First-principles data

compound	case	theory	remark	ionisation potential averaged over the two faces [eV]	electron affinity averaged over both surfaces [eV]	theoretical VBM–CBM gap (counting any surface states) [eV]
a free-standing (010) film of 2 cation layers cut from polar orthorhombic (Pca21) Hf0.5Zr0.5O2	polar axis c, Hf and Zr in alternate planes, in-plane lattice relaxed, with areas as cut, bare	one-shot HSE06 on r2SCAN+rVV10 orbitals and geometries	not checked against measurements; the film left that phase as it relaxed, and what it became depends on the search; the k-mesh can miss a band edge	8.41	3.36	5.05